Computed values

Task: estimate the rev-vdW-DF2 result for MoO(OH)N* → MoO$_{2}$N* + H* on the Mo/N-terminated β-Mo$_{2}$N(001) surface (remark: this method puts whole depositions too far uphill).
Answer: reaction energy at infinite separation of the adsorbed species -0.40 eV

Task: estimate the BEEF-vdW on rev-vdW-DF2 geometries result for an ordered monolayer of the alcohol C4H10O (R-OH → RO* + ½ H2, R = butyl) on bare (111)-oriented copper surface (packing density 3.64 molecules/nm², 1 per supercell) (remark: not checked against measurements).
Answer: SAM formation energy per molecule vs the unfunctionalized surface and gas-phase precursor (negative if exothermic) -0.20 eV and work function of the bare surface 4.98 eV

Task: estimate the PBE0-D3(BJ)//ωB97X-D3(BJ) result for electron-impact ion-pair formation of Mo⁺ and Cl⁻ from gas-phase MoCl (remark: not checked against measurements).
Answer: reaction threshold energy from thermochemistry at 0 K 7.42 eV

Q: What does ωB97M-V/C-PCM//B3LYP-D4 give for the aqueous reaction HCl + GeF(OH)3 → HF + GeCl(OH)3 (undissociated molecules at 1 mol/L in pure water, no explicit solvent) (remark: checked against only a few measurements)?
A: The reaction Gibbs energy Δ$_{r}$G at 25 °C is -2.9 kJ mol⁻¹.

Task: estimate the r²SCAN+rVV10 result for the reaction Si2H6(g) + Cl* → SiH3* + SiH3Cl(g) (exchange with a surface group; the two bonds swap partners) at a surface Ge atom next to Ge on Cl-terminated Si(001)-(2×1) (A = 2.36 nm² per surface cell) (remark: not checked against measurements).
Answer: forward reaction barrier from the adsorbed state 2.08 eV, apparent barrier referenced to separated reactants 1.87 eV and reverse reaction barrier relative to the adsorbed product state 2.45 eV

Q: What does r²SCAN with semicore states give for an In atom (bonded to 5 O at 2.07 to 2.22 Å) in a-InGaZnO (In:Ga:Zn = 3:2:1) (undefected host, quenched structure no. 2) (remark: such values missed their lab check, which had only other elements; a learned potential made the glass)?
A: The C_Q(¹¹⁵In) is 280 MHz.

Task: estimate the r²SCAN with semicore states result for a Ga atom (bonded to 4 O at 1.85 to 1.89 Å) in amorphous In-Ga oxide (In:Ga = 1:1) (defect-free, quenched sample 3) (remark: such values missed their lab check; a learned potential made the glass).
Answer: ⁷¹Ga quadrupolar coupling constant C_Q 11.4 MHz

Q: What does HSE06 (relaxed in HSE06) give for amorphous indium gallium oxide (1:5 In:Ga) with one O replaced by F (O site originally coordinated by two Ga (1.83, 1.85 Å) and one In (2.13 Å), Fermi level at the CBM, referenced to ½F$_{2}$ and ½O$_{2}$) (remark: a learned potential made the glass; not checked against measurements; one site in one model)?
A: The formation energy of the defect in the +1 charge state is 0.39 eV.

Q: What does one-shot HSE06 on r²SCAN+rVV10 orbitals and geometries give for an isolated slab of 6 cation layers cleaved from bulk rutile TiO$_{2}$ (P42/mnm) along the (101) plane (clean slab) (remark: not checked against measurements)?
A: The E$_{surf}$ (mean of both faces) is 1.1 J/m^2.

Task: estimate the HISS result for Sb$_\text{C}$ in diamond (carbon) (M$_{tot}$ = 0 μ_B at q = +1, M$_{tot}$ = 1 μ_B at q = 0) (remark: from an extrapolated curve; such values missed their lab check).
Answer: lattice relaxation energy in charge state 0, starting from the relaxed structure of charge state +1 0.16 eV and dimensionless Huang–Rhys coupling constant S for the defect relaxing in charge state 0 from its charge +1 geometry 4.7

Task: estimate the ωB97M(2)//PBE0-D3(BJ) result for the gas-phase reaction Mn(MeCp)(CO)3 + NH3 → Mn(NH2)(CO)3 + MeCpH (remark: not checked against measurements; the saddle lies below the separated products; far from the other functionals; the barrier from the reactants' complex may be much higher).
Answer: H$_{TS}$ − ΣH(separated reactants) at 298 K, one step 272.0 kJ mol⁻¹

Q: What does r²SCAN+rVV10//rev-vdW-DF2 give for the reaction IrF6(g) + (CH3)3CNH2(g) → Ir(s) + CH3CCH(g) + HCN(g) + 6 HF(g) (remark: this method missed its lab check, putting depositions too far uphill)?
A: The reaction energy from total electronic energies is 0.06 eV, the Δ$_{r}$G at 200 °C, p$_{i}$ = 1 bar for every gas is -4.63 eV, the Δ$_{r}$G at 300 °C, p$_{i}$ = 1 bar for every gas is -5.52 eV and the Δ$_{r}$G at 400 °C, p$_{i}$ = 1 bar for every gas is -6.41 eV.

Q: What does transition-state theory with Eckart tunneling on PBE0-D3(BJ)//ωB97X-D3(BJ) give for RhCl(PF3)2 + NH3 → RhH(NH2)Cl(PF3)2 (gas phase, oxidative addition) (remark: the same calculation in ωB97M-V missed its lab check on rates; may be far slower at low pressure; the pair may be trapped as a complex)?
A: The log₁₀ of the rate coefficient in cm³ molecule⁻¹ s⁻¹ at 100 °C in the high-pressure limit is -20.7, the log₁₀ of the rate coefficient in cm³ molecule⁻¹ s⁻¹ at 200 °C in the high-pressure limit is -19.2, the log₁₀ of the rate coefficient in cm³ molecule⁻¹ s⁻¹ at 300 °C in the high-pressure limit is -18.2 and the log₁₀ of the rate coefficient in cm³ molecule⁻¹ s⁻¹ at 400 °C in the high-pressure limit is -17.4.

Task: estimate the r²SCAN+rVV10 result for the etch step *Al + *NH2 + HF(g) + HF(g) → *Al-F + HF(g) + NH3(g) (HF turning NH2 into NH3, with a second HF as the proton's relay) on AlN(10-10), with one NH2 on each top Al and one H on each top N (0.93 nm² cell) (remark: not checked against measurements; a higher saddle may lie on the way; the saddle covers only a later part of the step).
Answer: E$_{act}$ (measured from the beginning of the reaction pathway) 0.50 eV, ΔE‡ measured from the separated reactants -1.51 eV and ΔE$_{overall}$ (maximum of later-state minus earlier-state energy, incl. desorption) 0.57 eV

Task: estimate the transition-state theory on r²SCAN+rVV10 result for the reaction C5H7O2* + H2 → Hacac + H* at a full inhibitor layer of acetylacetone (enol) (bound by Hacac + OH* → C5H7O2* + H2O; 3.1 per nm²) on amorphous Ta$_{2}$O$_{5}$ film surface with an areal OH density of 4.7/nm² (surface cell area 1.27 nm², p = 10 Pa) (remark: this method missed its lab check on layers' densities and losses; one patch of a glass that a learned potential made; the slab has a lower form).
Answer: Arrhenius activation energy of the reaction from the adsorbed state at 250 °C 1.12 eV, log10 of the pre-exponential factor for the reaction from the adsorbed state in s⁻¹ at 250 °C 10.3, log10(k/s⁻¹) from the adsorbed state at 250 °C -0.5, lg(k$_{rev}$/s⁻¹), T = 250 °C 13.0, Arrhenius activation energy for product desorption into the gas phase at 250 °C 1.10 eV and log₁₀ of the Arrhenius prefactor for desorption of the gaseous reaction product, in s⁻¹, at 250 °C 19.1

Task: estimate the r²SCAN on r²SCAN+rVV10 geometries result for an O atom (in ClOS; bonded to S, and to Hf of the surface) of reacted SOCl2 (split into ClO2S (with O from the slab, on Hf) and Cl (on Hf)) on amorphous HfO2 with 6.7 OH per nm² (coverage 0.84 per nm²) (remark: one small patch, and a learned potential made the glass; other products may be lower).
Answer: Q$_{Bader}$ of O (ground state) -1.32 e, Bader atomic charge q(O) in the core-hole final state, hole charge counted -0.78 e and screening electrons gained by the adsorbate with the core hole (Bader count, which overstates charge transfer) 0.28

Q: What does r²SCAN on r²SCAN+rVV10 geometries give for intact adsorbed N2 on bare (111)-oriented rhodium surface (surface coverage 1.01 nm⁻²)?
A: The work function with the adsorbate present is 5.18 eV.

Task: estimate the ωB97M-V/C-PCM//B3LYP-D4 result for Mo–O bond cleavage in MoO$_{2}$(OH)-OMoO$_{2}$OH (MoO$_{3}$ cluster model) by acetic acid in aqueous solution (explicit solvation by 3 further H2O, 1 mol dm⁻³ etchant, mechanism in which the metal first coordinates the new ligand) (remark: this method missed its lab check; includes the metal's uptake of water; the metal may hold too few waters; forms with a further bridge, which can be much lower, were left out).
Answer: Gibbs free energy of the reactant complex relative to the separated reactants at 25 °C 27.5 kJ mol⁻¹, ΔG(INT1) at 25 °C relative to separated reactants (scissile bond intact, incoming non-water ligand coordinated to the metal) -29.3 kJ mol⁻¹, ΔG of TS2 vs. separated reactants (Mo–O formation, 25 °C) 31.6 kJ mol⁻¹, free energy of intermediate 2, with the bond unbroken and a new non-aqua ligand on the metal centre, relative to the isolated reactants at 25 °C -5.3 kJ mol⁻¹, free energy of the H-transfer transition state TS3 relative to the isolated reactants at 25 °C 6.4 kJ mol⁻¹ and ΔG of INT3 vs. separated reactants (bond intact, new ligand other than H2O on the metal, 25 °C) 10.7 kJ mol⁻¹

Q: What does rev-vdW-DF2 give for solid Cu(C9H15N2)2 (C9H15N2 has SMILES CCN=C(C)C=C1CCC[N-]1) (molecular solid, space group: C2/c, formula units per primitive cell: 2) (remark: this method missed its lab check on differences between like compounds; this functional's sublimation energies depend on the pseudopotentials)?
A: The static sublimation energy without vibrational contributions is 140.0 kJ mol⁻¹, the enthalpy of sublimation at 298 K is 136.3 kJ mol⁻¹, the intermolecular cohesive energy (molecules fixed in their crystal conformation) is 142.1 kJ mol⁻¹ and the ΔE$_{relax}$ (isolated molecule, crystal geometry → optimized geometry) is -2.1 kJ mol⁻¹.

Task: estimate the r²SCAN+rVV10//rev-vdW-DF2 result for CH$_{3}$NC(CH$_{3}$)NCH$_{2}$ on Al-terminated RuAl(100) (remark: the same calculation in rev-vdW-DF2 missed its lab check on binding energies).
Answer: adsorption free energy in the harmonic approximation at 200 °C and 10 Pa -1.91 eV, adsorption free energy in the harmonic approximation at 300 °C and 10 Pa -1.60 eV and adsorption free energy in the harmonic approximation at 400 °C and 10 Pa -1.29 eV

Task: estimate the r²SCAN+rVV10 result for the reaction [C3H7O]* + HfCl4 → Cl* + [C3H7O]HfCl3* at a full inhibitor layer of isopropanol (bound by iPrOH → C3H7O* + ½ H2; 3.8 per nm²), less one molecule per cell, on Ru (0001), bare (A = 1.57 nm² per cell) (remark: not checked against measurements; the separated products may be too high).
Answer: energy of the separated products relative to the separated reactants -0.40 eV

Q: What does r²SCAN+rVV10 give for a neutral Si atom on Ga's site in clean GaAs(001)-β2(2×4) (2.55 nm² cell) (remark: this method missed its lab check; the reference has a trapped carrier, so it depends on that one's depth)?
A: The segregation energy from the sixth atomic layer to the second atomic layer (a fourfold site) (negative if favourable) is -0.29 eV and the segregation energy from the sixth atomic layer to the second atomic layer (a threefold site) (negative if favourable) is -0.14 eV.

Q: What does rev-vdW-DF2//r²SCAN+rVV10 give for the reaction SiHCl(g) + H* → SiH2Cl* (insertion in a surface bond) at a surface Si atom at a step's edge on H-covered Si(001)-2×1 with unrebonded SB steps (A = 4.73 nm² per surface cell) (remark: not checked against measurements)?
A: The adsorption energy prior to reaction, negative for binding is -0.73 eV and the reaction energy ΔE, separated reactants → product is -2.12 eV.

Task: estimate the PBEsol on rescaled r²SCAN geometries result for N trapped at a vacancy of Si in Pd2Si (P-62m) (the lowest of the inequivalent Si sites, N next to 1 Si and 3 Pd, host Si displaced off the lattice sites) (remark: not checked against measurements; the whole cell distorts, so it may depend much on the cell's size).
Answer: vacancy trapping energy of interstitial nitrogen neglecting zero-point energy (positive when trapping is favorable) 0.66 eV and trapping energy of interstitial nitrogen at the vacancy (positive if trapping is favourable, including r2SCAN zero-point energy) 0.65 eV

Task: estimate the HSE06 result for the C$_\text{Al}$–C$_\text{Al}$ center in alpha-aluminum oxide (R-3c, no. 167) (charge-state-specific ground-state geometry) (remark: not checked against measurements).
Answer: relaxation volume at charge +2, Fermi level at the top of the valence band 2.9 Å3, relaxation volume in charge state +2 with the Fermi level at the conduction band minimum 19.3 Å3, gradient of formation energy against tensile biaxial strain, (001) plane, charge +2, p-type limit (E$_{F}$ at VBM) 316 meV/%, rate of change of the formation energy with uniaxial-stress tensile strain along [100], q = +2, Fermi energy at the valence band edge, lowest value over orientations 63 meV/% and maximum strain derivative of the defect formation energy over orientations, uniaxial tension along [100], charge state +2, Fermi level at the VBM 147 meV/%

Q: What does LAK give for Ru$_{2}$Si (Pnma, no. 62) (remark: not checked against measurements)?
A: The resistivity–mean free path product for transport along a, constant-λ approximation is 16.4 ×10⁻¹⁶ Ω m², the product of bulk resistivity and electron mean free path for current along b, with constant mean free path is 9.01 ×10⁻¹⁶ Ω m², the ρλ along the c axis at constant λ is 14.4 ×10⁻¹⁶ Ω m² and the orientation-averaged ρ₀λ figure of merit in the constant-mean-free-path approximation is 12.4 ×10⁻¹⁶ Ω m².

Q: What does r²SCAN+rVV10 give for a shorted capacitor of wurtzite Zn0.67Mg0.33O (0001) between Ti-ended TiN(111) electrodes (8 cation planes thick, ordered alloy with zigzag chains of the rarer cation, rock-salt TiN strained to fit the film, single domain) (remark: not checked against measurements)?
A: The bulk-averaged out-of-plane polar cation–anion offset Δz$_{bulk}$ is 0.61 angstrom.

Q: What does optB88-vdW//rev-vdW-DF2 give for CH$_{3}$C(CH$_{2}$)NH$_{2}$ on Al/Ni-terminated NiAl(110) (remark: the same calculation in rev-vdW-DF2 missed its lab check on binding energies)?
A: The adsorption free energy in the harmonic approximation at 200 °C and 10 Pa is 0.31 eV, the adsorption free energy in the harmonic approximation at 300 °C and 10 Pa is 0.56 eV and the adsorption free energy in the harmonic approximation at 400 °C and 10 Pa is 0.81 eV.

Q: What does r²SCAN + T-matrix and Boltzmann transport give for Mo on Si's site in 3C-SiC (F-43m) (neutral, 2 unpaired electrons, 1e20 defects/cm³) (remark: this method missed its lab check; leaves out scattering by the defect's spin or reorientation; may not be converged in the phonon mesh)?
A: The relative lowering of the 300 K lattice thermal conductivity is 56 % and the excess thermal resistivity at 300 K is 2.6 m K/kW.

Q: What does r²SCAN (VASP) give for Sn on Sb's site at the antiphase boundary on (110) in GaSb (F-43m) (charge -1) (remark: not checked against measurements)?
A: The E$_{seg}$ at the site nearest the fault plane, negative for binding is -0.219 eV.

Task: estimate the a mean-field microkinetic model on rev-vdW-DF2 (worse than guessing on published processes) result for thermal ALD of Mo on Mo(110) from MoCl4, then HI, then H2 (doses: 10 Pa for 2 s then 100 Pa for 10 s then 100 Pa for 10 s, with 5 s purges) (remark: this model missed its lab check; by-products leave only because the model's crowding weakens their binding; self-limited growth).
Answer: net Mo growth per cycle at 200 °C 0.76 atoms/nm², net Mo growth per cycle at 300 °C 0.77 atoms/nm² and net Mo growth per cycle at 400 °C 1.2 atoms/nm²

Task: estimate the B2GP-PLYP-D3(BJ)//ωB97X-D3(BJ) result for the gas-phase dissociative electron attachment e⁻ + BH2Et → BH2⁻ + C2H5 (remark: not checked against measurements; a ground state's spin is unsure).
Answer: reaction threshold energy from thermochemistry at 0 K 4.10 eV